First-principles data

1. monoclinic hafnium oxide in P21/c, no. 14, tantalum-silicon pair (Ta_Hf–Si_Hf): r2SCAN charge-state transition level (+2/+1) referenced to the VBM -0.16 eV, charge-state transition level (+1/0) referenced to the VBM 3.85 eV, charge-state transition level (0/−1) referenced to the VBM 4.09 eV